Calculated properties

Within HSE06 hybrid DFT, Al₂Rh₃Ir₃ [Pmmm] is found to have a heat of formation of -0.51 eV/atom.
Within PET-OMat-S (machine-learned potential), SnSe₃ [P4/nmm] is found to have a GH of 15.49 GPa, a Young's modulus E in the Hill approximation of 40.80 GPa, a c11 of 93.01 GPa, a c12 of 52.52 GPa, a c13 of 24.19 GPa and a c33 of 28.48 GPa.
Within MACE-MPA-0 (machine-learned potential), BaPd2Ga [R-3m] (-1% biaxial strain in the (0001) plane) is found to have a strain-induced change in total energy of 1.872 meV atom⁻¹ and a mean in-plane stress σ∥ (positive = tensile) of -1.239 GPa.
SnAgMn₂Te₄ [I-42m] was studied in MACE-MPA-0 (machine-learned potential) (remark: without LO-TO splitting), where its highest-frequency Γ mode without LO–TO splitting equals 164 1/cm.